{"formula": "aluminium nitride", "case": "Mo on the Al site, charge-state-specific ground-state geometry", "xc": "r2SCAN", "remark": "not checked against measurements", "relaxation volume in charge state -1 with the Fermi level at the valence band maximum [Å^3]": 9.3, "relaxation volume of the defect with charge -1, electron chemical potential at the CBM [Å^3]": 2.5, "strain derivative of the defect formation energy, dE_f/dε, for biaxial tension in the (001) plane, q = -1, EF at the VBM [meV/%]": -322, "dE_f/dε for uniaxial stress ∥ [100] (ε > 0 in tension, q = -1, EF = E_VBM, min. over orientations) [meV/%]": -124, "strain coefficient of the formation energy (tension positive) for uniaxial loading along [100] with free lateral relaxation, most positive over orientations, charge -1, Fermi level at EV [meV/%]": -110}
{"formula": "hexagonal La2O3", "sg": "P-3m1", "case": "interstitial Na, in the lowest form on its migration path", "xc": "r2SCAN", "remark": "not checked against measurements", "relaxation volume in charge state +1 with the Fermi level at the valence band maximum [Å^3]": 6.7, "relaxation volume of the defect with charge +1, electron chemical potential at the CBM [Å^3]": 7.0}
{"formula": "sinoite (disilicon dinitride oxide)", "case": "B on the Si site, charge-state-specific ground-state geometry", "xc": "HSE06", "remark": "not checked against measurements", "relaxation volume in charge state -1 with the Fermi level at the valence band maximum [Å^3]": -7.0, "relaxation volume of the defect with charge -1, electron chemical potential at the CBM [Å^3]": -16.3, "strain derivative of the defect formation energy, dE_f/dε, for biaxial tension in the (001) plane, q = -1, EF at the VBM [meV/%]": 106, "linear coefficient of E_f(ε) for uniaxial stress in the [100] direction, ε > 0 in tension, charge state -1, εF at the VBM [meV/%]": 26}
{"formula": "4H-carborundum", "case": "H at an interstitial site adjacent to P on the C site, charge-state-specific ground-state geometry", "xc": "DD-r2SCAN", "remark": "not checked against measurements", "V_rel (q = 0) [Å^3]": 14.2, "slope of the defect formation energy versus biaxial strain in the (001) plane (tensile positive) for charge state 0 [meV/%]": -359, "minimum ∂E_form/∂ε over orientations, uniaxial tension along [100] with lateral relaxation, charge state 0 [meV/%]": -145, "maximum ∂E_form/∂ε over orientations, uniaxial tension along [100] with lateral relaxation, charge state 0 [meV/%]": -142}
{"formula": "rhombohedral perovskite lanthanum aluminum oxide", "case": "Mg on the Al site, charge-state-specific ground-state geometry", "xc": "r2SCAN", "remark": "rough, as the host's stress is far from linear; not checked against measurements", "relaxation volume in charge state -1 with the Fermi level at the valence band maximum [Å^3]": 7.1, "relaxation volume of the defect with charge -1, electron chemical potential at the CBM [Å^3]": 8.1, "strain derivative of the defect formation energy, dE_f/dε, for biaxial tension in the (001) plane, q = -1, EF at the VBM [meV/%]": -147, "linear coefficient of E_f(ε) for uniaxial stress in the [100] direction, ε > 0 in tension, charge state -1, εF at the VBM [meV/%]": -33}
{"formula": "indium monophosphide", "sg": "F-43m", "case": "Sc on In's site at the intrinsic stacking fault on (111), net charge 0 e", "xc": "r2SCAN (VASP)", "defect relaxation volume away from the fault, in the bulk-like region [Å^3]": 0.0}
{"formula": "RuAl", "sg": "Pm-3m", "case": "B migration by the interstitial mechanism, at the highest saddle for diffusion in three dimensions, B next to 4 Ru and 1 Al", "xc": "r2SCAN", "remark": "rough, from a coarse k-mesh", "relaxation volume ΔV_rel [Å^3]": 11.2}
{"formula": "elemental silicon", "case": "Cu at a substitutional site, charge-state-specific ground-state geometry", "xc": "DD-r2SCAN", "remark": "the spin is unsure", "V_rel (q = 0) [Å^3]": -3.6, "(dE_f/dε_∥)_min over orientations, (001) biaxial strain, tension positive, q = 0 [meV/%]": -35, "max. slope of formation energy vs. (001) biaxial tensile strain across orientational variants of the defect, charge 0 [meV/%]": 155, "minimum ∂E_form/∂ε over orientations, uniaxial tension along [110] with lateral relaxation, charge state 0 [meV/%]": -16, "maximum ∂E_form/∂ε over orientations, uniaxial tension along [110] with lateral relaxation, charge state 0 [meV/%]": 122}